a free-standing (101) film of 6 cation layers cut from tetragonal (P42/nmc) ZrO2, indexed on a 3.6 × 3.6 × 5.2 Å cell, bare, doped with 1 Si for Zr per 45 Å² cell, dopants in the outermost cation layer / LDA on r2SCAN+rVV10 geometries (remark: the same calculation in r2SCAN+rVV10 missed its lab check) / Si segregation energy relative to the slab centre (negative if favourable) -0.005 eV per Si